Task: estimate the r2SCAN+rVV10 result for the band of the bend of OH bonded to two Hf (the lower in wavenumber of 2 such; 2 modes per cell) at the reacting site after the step O-H* + MoF6 → O-MoF5* + HF on hydroxylated (-111) surface of monoclinic HfO2 with 2.3 terminal OH/nm² and 2.3 bridging OH/nm² (simulation cell of 1.3 nm²) (remark: such values missed their lab check in r2SCAN+rVV10; other bonds also changed, which the equation doesn't show; the product may have lower forms).
Answer: harmonic wavenumber of the band's lowest mode 836 cm-1, harmonic wavenumber of the band's highest mode 860 cm-1, harmonic wavenumber (as seen by a field normal to the surface) 854 cm-1 and harmonic wavenumber (as seen by a field parallel to the surface) 847 cm-1